Simulation summary

crystal	case	method	N–Cl distance (center to ligand) [angstrom]	N–Br interatomic distance [angstrom]	Br-N-Cl bond angle [degrees]	Cl-N-Cl bond angle [degrees]
gaseous NCl2Br⁺	doublet, cation of: bromodichloroamine	ωB97X-D3(BJ)	1.641	1.808	120	119